Crystal  Theory  Remark  Reaction energy (each species adsorbed separately) [eV]
HCOOH* + I* -> HCOO* + HI* on Mo (111)  rev-vdW-DF2  not checked against measurements  1.36